Calculated properties

VWB4 (space group Pmmm, orthorhombic)
functional: r²SCAN+SOC
volume: 8.3 Å³/atom

O1-NiO2 (space group P-3m1), -0.8% uniaxial strain along [1-100]
functional: PET-OMAD-S+D3(BJ) (machine-learned potential)
energy relative to the unstrained cell: 0.581 meV/atom
uniaxial stress, positive in tension: -2.401 GPa